Q: What does rev-vdW-DF2 give for the reaction Ti(N(CH3)2)3* → Ti(N(CH3)2)2* + N(CH3)2* on Si/Ti-terminated Ti5Si3(0001) (remark: this method puts whole depositions too far uphill; the program warned about an electronic state)?
A: The reaction energy with each species adsorbed separately is -0.43 eV.

Task: estimate the r2SCAN on r2SCAN+rVV10 geometries result for an N atom (bonded to 2 C and Zr, and to Zr of the surface; one of 2 alike) of intact adsorbed Zr(NEtMe)4 on bare monoclinic-phase ZrO2 (-111) substrate (coverage 0.75 per nm²).
Answer: ground-state q_Bader(N) -1.30 e, Bader charge of N with the core hole (hole charge included) -1.22 e, change in adsorbate Bader electron population from the ground state to the core-hole state (overestimates electron transfer) 0.21 and range of initial-state N 1s core-level shifts among like atoms (max − min) 0.27 eV

Task: estimate the PBEsol ΔSCF on r2SCAN+rVV10 geometries result for a Cl atom (in Cl4W; bonded to W; accepting 2 H bonds from O; one of 4 alike) of the adsorbed product of the step O-H* + WCl5 → O-WCl4* + HCl on hydroxylated α-Al2O3(0001) termination with 15.3 μ-OH/nm² (coverage 0.73 per nm²) (remark: not checked against measurements; the product may have lower forms).
Answer: Cl 2p3/2 binding energy shift relative to Cl bonded to H in gas-phase HCl -4.03 eV

Task: estimate the r2SCAN+rVV10 result for wurtzite ZnO with Li on 4.17% of the cation sites and compensating vacancies on 2.08% of the O sites (stress-free, one quasi-random Zn46Li2O47 cell) (remark: not checked against measurements).
Answer: thickness-mode electromechanical coupling coefficient kt² 8.9 %